InGaZnO4 in the amorphous phase, O atom (bonded to 2 In and 1 Ga; 3.27 Å from the defect) at interstitial H (charge -1; as a hydroxyl; nearest metals Ga at 2.6 Å, Ga at 2.7 Å, In at 2.9 Å, Ga at 3.0 Å and Ga at 3.4 Å)
functional: r2SCAN
remark: such values missed their lab check; a learned potential made the glass; metals trap two of the electrons, and in HSE06 such forms are almost never as stable as charge +1; includes a lasting rearrangement of the glass
quadrupole coupling C_Q of ¹⁷O: 3.66 MHz
field-gradient asymmetry η: 0.84

amorphous In-Ga-Zn oxide (In:Ga:Zn = 3:2:1), O atom (bonded to 2 Ga and 1 Zn; 3.35 Å from the defect) at interstitial H (charge -1; as a hydroxyl; nearest metals Ga at 2.6 Å, In at 2.7 Å, In at 2.8 Å, In at 3.0 Å and In at 3.4 Å)
functional: HSE06 on r2SCAN geometries
remark: such values missed their lab check; a learned potential made the glass; it may ionize in a larger cell; metals trap two of the electrons, and in HSE06 such forms are almost never as stable as charge +1
quadrupole coupling C_Q of ¹⁷O: 6.06 MHz